Crystal & Symmetry & Theory & Computed E$_{gap}$ [eV] \\
\hline
trigonal CoPtNiSi6 & P3m1 & GGA-PBEsol & 0.00 \\